Simulation summary

RbSO2F (P21/m), (001) surface, 6.8 Å film by DFT (PBEsol) → ionization energy 6.33 eV
ZnSnN2 (Pca21), (100) surface, 11.8 Å film by DFT (r2SCAN) → ionization energy 5.16 eV